Computed values

Task: estimate the DFT (LDA) result for the (11-20) surface of magnesium carbodiimide (MgCN2) in R-3m, no. 166 (6.5 Å thick).
Answer: ionization potential (IP) 5.93 eV

Task: estimate the HSEsol result for Be2HgZnS4 (010) in Cm, no. 8 (9.2 Å thick).
Answer: ionization potential (IP) 6.51 eV